Computed values

DFT-r2SCAN run on ordered Mg0.2Hg0.8S0.2Te0.8 [Imm2, orthorhombic], (100) face, 9.1 Å film finished: ionization energy = 5.3 eV
DFT-HSE06 run on Sr2HfTe4 [Pbam, orthorhombic], (010) face, 19.7 Å film finished: ionization energy = 4.7 eV